With DFT (LDA), we obtain for a sheet of AgInP2Se6 [P-31c, no. 163] (1-layer slab) an electron affinity (EA) of 4.8 eV.